Calculations on the 121Sb nuclear gamma resonance (NGR) spectrum of tetragonal Ba$_{2}$Sr$_{4}$Sb$_{3}$O$_{2}$ (space group I4/mmm, #139) with r²SCAN+rVV10 yield a site-averaged isomer shift δ$_{IS}$ (rel. to InSb) of 1.10 mm/s.
Calculations on the 121Sb nuclear gamma resonance (NGR) spectrum of triclinic KSb$_{2}$Se$_{4}$ (space group P-1, #2) with r²SCAN+rVV10 yield a site-averaged isomer shift δ$_{IS}$ (rel. to InSb) of -4.94 mm/s.